DFT results

We ran RPBE//rev-vdW-DF2 on the conversion of Ti(CH3CH(CH2)CH3)Cl3* + H* to TiCl3* + CH3CH(CH3)CH3* over the Al-terminated (110) surface of Al3Ti and found that its activation energy E_a (reference: reactants adsorbed separately) is 0.54 eV.

When the gas-phase ion-pair formation e⁻ + BCl2(Me-amd) → BCl2⁺ + Me-amd⁻ + e⁻ (Me-amd: N,N'-dimethylacetamidinato) is calculated with ωB97M-V//ωB97X-D3(BJ) (remark: not checked against measurements), the E_th (thermochemical, 0 K) is 10.93 eV.

When a C atom (bonded to 3 H and C; the higher in binding energy of 2 such; one of 2 alike) of gaseous bis(1-dimethylamino-2-methyl-2-propoxo)germanium (Ge(dmamp)2) (one molecule in free space) is calculated with r2SCAN on r2SCAN+rVV10 geometries, the ground-state partial charge on C from Bader analysis is 0.03 e and the Q_Bader of C (final state, incl. core-hole charge) is -1.11 e.

When the aqueous cleavage of the Ge-Si bond of GeH-Si at a corner of a ten-atom cage cut from silicon and capped with H, as on a (111) face, with Si elsewhere (a cluster model of SiGe) by HF (3 more waters included explicitly, 1 mol dm⁻³ etchant, proceeds directly with no adduct) is calculated with ωB97M-V/SMD//B3LYP-D4 (remark: this method missed its lab check), the ΔE_elec of the reactant complex vs. separated reactants is -22.7 kJ/mol, the electronic energy of the transition state relative to the separated reactants (Ge-F forms, Ge-Si breaks and H transfer) is 140.5 kJ/mol and the ΔE_elec of the product complex vs. separated reactants is -0.9 kJ/mol.

We ran HSE on a germanium vacancy paired with fluorine in an interstitial position in Ge (M_tot = 0 μ_B at q = +1, M_tot = 1 μ_B at q = 0) and found that its ΔQ (+1/0) is 4.27 amu^½ Å and its largest atom displacement on changing charge state, +1/0 is 0.42 angstrom.

We ran HSE06 on r2SCAN geometries on an H atom (of a hydroxyl; nearest O at 0.980 and 1.97 Å; its O has Ga at 2.03 Å (which has 5 O), In at 2.30 Å (4 O)) at interstitial H (charge -1; as a hydroxyl; nearest metals Ga at 2.4 Å, Ga at 2.7 Å, In at 2.7 Å, Ga at 2.8 Å and Ga at 3.1 Å) in amorphous 2:1:1 indium-gallium-zinc oxide (remark: such values missed their lab check, which had only other elements; a learned potential made the glass; the structure isn't a minimum in HSE06; it may ionize in a larger cell; metals trap two of the electrons, and in HSE06 such forms are almost never as stable as charge +1) and found that its nuclear quadrupole coupling constant C_Q of ²H is 0.252 MHz and its electric-field-gradient (EFG) asymmetry η is 0.05.

We ran harmonic transition-state theory on rev-vdW-DF2 on the reaction Mo(CH2CHCH2)Cp(CO)2* → Mo(CH2CHCH2)Cp(CO)* + CO* on Mo(110) precovered with 1.1 (Cp) per nm² (1.75 nm² cell) (remark: this method missed its lab check on clean surfaces' barriers; it may split as it lands; may be too fast, as any rise to the separated fragments isn't counted) and found that its decadic logarithm of the forward rate coefficient in s⁻¹ at 200 °C is 9.3, its decadic logarithm of the forward rate coefficient in s⁻¹ at 300 °C is 9.8 and its decadic logarithm of the forward rate coefficient in s⁻¹ at 400 °C is 10.3.

When the gas-phase dissociative electron attachment e⁻ + Y(MeCp) → Y + MeCp⁻ is calculated with r2SCAN-D4//ωB97X-D3(BJ) (remark: not checked against measurements; a ground state's spin is unsure; an atom's spin-orbit lowering may be too small), the E_th (thermochemical, 0 K) is 2.10 eV.